Calculated properties

Cd<sub>3</sub>AuSr<sub>4</sub> [No. 25] by DFT-r2SCAN -> B<sub>0</sub> 29 GPa
La<sub>7</sub>TeBr<sub>12</sub> [No. 148] by r2SCAN+rVV10 -> calculated band-gap energy 0.00 eV